Simulation summary

RPBE gives Ge dopant at the fcc-Cu Σ17[001](410) STGB (1 solute atom per 0.79 nm²) (remark: the same calculation in r2SCAN missed its lab check) an E_seg at the most favorable segregation site, relative to a substitutional site in bulk Cu (negative if bound) of -0.31 eV.